Computed values

With r2SCAN, we obtain for a V_N (q = 0) center in Ti3Ga2N (P4_132) (24-site supercell) an average outward displacement of the defect's nearest neighbors of 0.048 Å and a maximum host-atom displacement of 0.052 Å.
With r2SCAN, we obtain for a V_Te (q = 0) center in TiTe (I4_1md) (36-site supercell) an average outward displacement of the defect's nearest neighbors of 0.022 Å and a maximum host-atom displacement of 0.072 Å.
Calculations on a V_Y (q = 0) center in Y3NiZn2Al3 (P-62m) (27-site supercell) with r2SCAN yield an average outward displacement of the defect's nearest neighbors of -0.057 Å and a maximum host-atom displacement of 0.156 Å.
With r2SCAN, we obtain for a neutral Sc vacancy (12-fold site) in Sc5Pd2Au (I4/mcm) (32-atom cell) an average outward displacement of the defect's nearest neighbors of -0.048 Å and a maximum host-atom displacement of 0.411 Å.
With r2SCAN, we obtain for a neutral Zn-on-Zr antisite (site 2 of 2) in ScZr4Zn5 (P4/mmm) (40-atom cell) an average outward displacement of the defect's nearest neighbors of -0.179 Å and a maximum host-atom displacement of 0.179 Å.
Calculations on a Ge_Ga (q = 0) center (site 3 of 3) in Sr2Zn3Ga4Ge (P-4m2) (30-site supercell) with r2SCAN yield an average outward displacement of the defect's nearest neighbors of 0.014 Å and a maximum host-atom displacement of 0.028 Å.
With HSE06, we obtain for a V_H (q = 0) center (1-fold site) in BaMg2FeH8 (P-3m1) (36-site supercell) an average outward displacement of the defect's nearest neighbors of 0.002 Å and a maximum host-atom displacement of 0.107 Å.
Calculations on a Rh_Si (q = 0) center in Sr2RuRhSi2 (P-4m2) (24-site supercell) with PBEsol yield an average outward displacement of the defect's nearest neighbors of -0.029 Å and a maximum host-atom displacement of 0.090 Å.
With r2SCAN, we obtain for a V_Ag (q = 0) center (next to 7 Ag, 1 Ga and 4 Sn) in Ag4GaSn (C2/m) (24-site supercell) an average outward displacement of the defect's nearest neighbors of -0.056 Å and a maximum host-atom displacement of 0.247 Å.
Calculations on a Zr_Hf (q = 0) center in MgHfZr6 (P4/mmm) (32-site supercell) with r2SCAN yield an average outward displacement of the defect's nearest neighbors of 0.013 Å and a maximum host-atom displacement of 0.013 Å.
Calculations on a S_C (q = 0) center in V2CS2 (P-3m1) (35-site supercell) with r²SCAN+D3(BJ) yield an average outward displacement of the defect's nearest neighbors of 0.206 Å and a maximum host-atom displacement of 0.212 Å.
Calculations on a V_Ga (q = 0) center in SrGa2S2Se2 (Cccm) (42-site supercell) with HSE06 yield an average outward displacement of the defect's nearest neighbors of -0.248 Å and a maximum host-atom displacement of 0.661 Å.